MnBiVO5 (P1), Cu substituting for Mn, 1 in 4 by DFT-HSE06 → substitution energy E_sub 3.00 eV